DFT results

hydroxylated α-cristobalite SiO2(101) with 4.9 single silanols per nm², reaction Hf-O-H* + SiH(NMe2)3 → Hf-O-SiH(NMe2)2* + HNMe2 (next cycle's ligand exchange; following O-H* + HfCl4 → O-HfCl3* + HCl and then O-HfCl3* + H2O → O-HfCl2(OH)* + HCl and then O-HfCl2(OH)* + H2O → O-HfCl(OH)2* + HCl and then O-HfCl(OH)2* + H2O → O-Hf(OH)3* + HCl; the grafted Hf is bonded to one O and one OH of the surface), surface supercell of 1.63 nm² by ωB97M-V//r2SCAN+rVV10 (remark: r2SCAN+rVV10 missed its lab check on barriers) => forward activation energy, maximum minimum-to-transition-state rise 0.60 eV, TS energy vs. separated reactants -0.52 eV, activation energy of the reverse step, largest rise from a minimum to a saddle 1.26 eV
surface-fluorinated β-Ga2O3(010), 11.6 F nm⁻², ligand transfer F* + B(OCH3)3 → OCH3* + BF(OCH3)2, which hands OCH3 to a top Ga atom (originally bonded to 3 F and 2 O), cell area 1.37 nm² by r2SCAN+rVV10 (remark: this method missed its lab check on barriers; a higher saddle may lie on the way; a lower path may exist; the saddle may be that of another motion; the surface is metastable, as it has a lower form) => barrier height measured from the adsorbed state 1.61 eV, E_TS relative to the separated reactants -0.46 eV, reverse barrier from the adsorbed products 0.10 eV, effective activation energy E_a,eff (largest uphill climb from any state to a later one, desorption included) 1.93 eV
bare Si(111)-(2×2) with adatoms and rest atoms, etch step CF4(g) → CF3 (on 1 Si) + F (on 1 Si), with the surface's Si-Si parted (CF4 breaking its C-F bond), cell area 1.54 nm² by HSE06-D3(BJ)//r2SCAN+rVV10 (remark: not checked against measurements; a spin crossing wasn't calculated) => barrier height measured from the adsorbed state 1.77 eV, E_TS relative to the separated reactants 1.60 eV, reverse reaction barrier 3.57 eV, overall activation barrier (maximum energy increase from any state to a subsequent one) 1.77 eV
(111)-oriented germanium in which every top surface atom carries one H atom, etch step (*Ge)GeCl3 + HF(g) → *GeH + GeCl3F(g) (HF breaking the last Ge-Ge back bond), in-plane cell area of 1.25 nm² by HSE06-D3(BJ)//r2SCAN+rVV10 (remark: r2SCAN+rVV10 missed its lab check on barriers) => barrier height ΔE‡ above the adsorbed pre-reaction complex 2.48 eV, E_TS (relative to separated reactants) 2.24 eV, reverse barrier from the adsorbed products 1.78 eV
fluorinated bixbyite In2O3(111), with 3.4 F per nm², ligand transfer F* + AlCl(CH3)2 → CH3* + AlFCl(CH3), which hands CH3 to a top In atom (originally bonded to 3 O and 3 F), 1.78 nm² cell by rev-vdW-DF2//r2SCAN+rVV10 (remark: r2SCAN+rVV10 missed its lab check on barriers; a higher saddle may lie on the way; the barrier may be largely the molecule's release from another site; the reagent may bind far more strongly at the surface's O) => barrier height measured from the adsorbed state 1.60 eV, effective activation energy E_a,eff (largest uphill climb from any state to a later one, desorption included) 2.58 eV
(0001) face of beta-Si3N4 bearing 6.0 fluorine atoms and 6.0 NH groups per square nanometer, etch step (*N)2SiF2 + HCl(g) → (*N)SiClF2 + *NH (HCl breaking the Si-N back bond; once the site has reacted with 1 HF; the site also has a dative bond to *NH2), in-plane cell area of 1.50 nm² by HSE06-D3(BJ)//r2SCAN+rVV10 (remark: r2SCAN+rVV10 missed its lab check on barriers) => barrier height ΔE‡ above the adsorbed pre-reaction complex 2.31 eV, E_TS (relative to separated reactants) 1.96 eV
otherwise clean GaN(10-10), strained by −1.5% in its plane, reaction NH3(g) + CH3* → NH2* + CH4(g) (exchange with a surface group; the molecule's H atom bonds to the surface group's C atom, and the rest of the molecule stays on the surface) at a surface Ga atom, a neighbouring N bears H, 1.28 nm² cell by RPBE//r2SCAN+rVV10 (remark: not checked against measurements; a higher saddle may lie on the way; the barrier may be largely the molecule's release from another site; the saddle covers only a later part of the step) => ΔE‡ (from the adsorbed state) 1.48 eV, TS energy vs. separated reactants 0.46 eV
bare wz-ZnO(10-10), ligand transfer O* + SOBr2 → O-SOBr* + Br*, which hands Br to a top Zn atom (originally bonded to 3 O), cell area 1.34 nm² by HSE06-D3(BJ)//r2SCAN+rVV10 (remark: not checked against measurements; a higher saddle may lie on the way; a lower path may exist; other bonds change too; the saddle covers only a later part of the step) => ΔE‡ relative to the initial state 0.08 eV, E_TS relative to the separated reactants -3.30 eV
clean GaP(110), reaction AsH2C(CH3)3(g) → AsHC(CH3)3* + H* (dissociative adsorption; AsHC(CH3)3 goes to the Ga atom and H to the P atom) at two bonded surface atoms (bare Ga and bare P), 1.25 nm² cell by rev-vdW-DF2//r2SCAN+rVV10 (remark: r2SCAN+rVV10 missed its lab check on barriers) => intrinsic activation energy (adsorbed state to transition state) 1.02 eV, energy of the transition state with respect to the infinitely separated reactants 0.10 eV, E_a,rev 1.11 eV
amorphous Ta2O5 with 4.7 OH per nm², reaction O-H* + O-AlCl2* → (O)2AlCl* + HCl (later ligand exchange; following O-H* + AlCl3 → O-AlCl2* + HCl; the grafted Al is bonded to one O and two OH of the surface), 1.27 nm² cell by RPBE//r2SCAN+rVV10 (remark: r2SCAN+rVV10 missed its lab check on barriers; one patch of a glass that a learned potential made) => activation energy barrier (E_a) 0.91 eV, reverse barrier from the adsorbed products 0.05 eV, maximum uphill energy along the full pathway through desorption, from any state to any later one 0.92 eV
hydroxylated monoclinic HfO2(-111) with 2.3 terminal and 2.3 bridging OH/nm², reaction O-H* + Mn(iPr-amd)2 → O-Mn(iPr-amd)* + HiPr-amd (first ligand exchange; iPr-amd = N,N'-diisopropylacetamidinato), surface supercell of 1.31 nm² by rev-vdW-DF2//r2SCAN+rVV10 (remark: r2SCAN+rVV10 missed its lab check on barriers; a barrierless path may exist; crowded by its periodic images) => ΔE‡ (from the adsorbed state) 0.22 eV, TS energy vs. separated reactants -1.22 eV, reverse barrier from the adsorbed products 0.42 eV
a-Nb2O5, reaction Nb-O + H2S → Nb-SH + H-O of one molecule with one Nb-O bond, for one representative 2.01 Å Nb–O bond, attacked Nb coordinated by 5 O, leaving O by 2 Nb, Nb–O–Nb angle 141° by r2SCAN on r2SCAN+rVV10 geometries (remark: barely checked against measurements; a learned potential made the glass; other bonds change too; probably about 0.2 eV too low, to judge by coupled cluster on molecules; the search is unsure in glasses with a metal; includes the molecule's move from another atom, where it may react more easily; the attacked bond doesn't fully break) => transition-state energy above the molecule's lowest state beside the bond 1.03 eV
H-passivated AlN(0001), except at the reaction site, reaction OH* + H* → O* + H2(g) (elimination from an adsorbed fragment; the group's H leaves with the other site's H, and its O atom bonds to that site) at two neighbouring top atoms (Al-OH and Al-H), 75% H coverage of the top-layer atoms, lateral cell area 1.00 nm² by r2SCAN+rVV10 (remark: not checked against measurements; the surface rearranged as it relaxed) => ΔE‡ (from the start of the path) 0.73 eV, reverse barrier from the adsorbed products 0.39 eV
clean InN(000-1)-2×2 with In adatoms, reaction SiH4(g) → SiH3* + H* (dissociative adsorption; SiH3 goes to the N rest atom and H to the In adatom) at an adatom and the nearest rest atom (bare In and bare N), 1.30 nm² cell by RPBE//r2SCAN+rVV10 (remark: r2SCAN+rVV10 missed its lab check on barriers) => ΔE‡ (from the adsorbed state) 0.00 eV, TS energy vs. separated reactants 0.07 eV, E_a,rev 2.36 eV, effective energy barrier (largest climb from any state to any later state on the path) 0.07 eV
a-TiO2, reaction Ti-O + CH3OH → Ti-OCH3 + H-O of one molecule with one Ti-O bond, representative scissile bond of 1.95 Å, attacked Ti center 6-fold coordinated by O, departing O 3-fold by Ti, angled 107° and 135° from that bond by PBE0-D3(BJ) on r2SCAN+rVV10 geometries (remark: barely checked against measurements; a learned potential made the glass; other bonds change too; probably about 0.2 eV too low, to judge by coupled cluster on molecules; the search is unsure in glasses with a metal; includes the molecule's move from another atom, where it may react more easily; the attacked bond doesn't fully break; a higher saddle may lie on the way) => transition-state energy above the molecule's lowest state beside the bond 1.09 eV
α-Al2O3 (1-102) surface without adsorbates, etch step *AlCl2 + HCl(g) → *AlCl2-Cl + H (on 1 Cl) (HCl splitting its H-Cl bond; once the site has reacted with 2 HCl), in-plane cell area of 1.22 nm² by RPBE//r2SCAN+rVV10 (remark: not checked against measurements; a lower path may exist) => barrier height ΔE‡ above the adsorbed pre-reaction complex 0.64 eV, E_TS (relative to separated reactants) 0.45 eV
θ-TaN(0001) with 1 ML NH on the bulk-continuation N sites, reaction N-H* + Hf(NMe2)4 → N-Hf(NMe2)3* + HNMe2 (first ligand exchange), surface supercell of 0.89 nm² by rev-vdW-DF2//r2SCAN+rVV10 (remark: r2SCAN+rVV10 missed its lab check on barriers; a higher saddle may lie on the way; crowded by its periodic images; its electronic state is in doubt) => ΔE‡ (from the adsorbed state) 0.77 eV, TS energy vs. separated reactants 0.04 eV, reverse barrier from the adsorbed products 0.53 eV
clean (110) surface of GaAs strained in-plane by −3.0%, reaction AsH3(g) → AsH2* + H* (dissociative adsorption; AsH2 goes to the Ga atom and H to the As atom) at two bonded surface atoms (bare Ga and bare As), surface supercell of 1.27 nm² by HSE06-D3(BJ)//r2SCAN+rVV10 (remark: r2SCAN+rVV10 missed its lab check on barriers) => ΔE‡ (from the adsorbed state) 1.27 eV, TS energy vs. separated reactants 0.44 eV, E_a,rev 0.70 eV
amorphous Si4O5N2, reaction Si-O + HCl → Si-Cl + H-O of one molecule with one Si-O bond, at the bond with the lowest transition state found by rev-vdW-DF2 on r2SCAN+rVV10 geometries (remark: barely checked against measurements; a learned potential made the glass; probably about 0.2 eV too low, to judge by coupled cluster on molecules) => transition-state energy above the molecule's lowest state beside the bond 0.54 eV
CdF2(111), ligand transfer F* + TiCl4 → Cl* + TiFCl3, which hands Cl to a top Cd atom (originally bonded to 7 F), 1.50 nm² cell by rev-vdW-DF2//r2SCAN+rVV10 (remark: r2SCAN+rVV10 missed its lab check on barriers; a higher saddle may lie on the way) => barrier height measured from the adsorbed state 0.50 eV, E_TS relative to the separated reactants -0.71 eV, reverse barrier from the adsorbed products 1.06 eV
bare bixbyite Y2O3(111), etch step *YCl + HCl(g) → *YCl-Cl + H (on 1 O) (HCl splitting its H-Cl bond; once the site has reacted with 1 HCl), 1.94 nm² cell by r2SCAN+rVV10 (remark: not checked against measurements; no saddle was found; the barrier from the intact adsorbed state is unknown) => E_act (measured from the beginning of the reaction pathway) 0.00 eV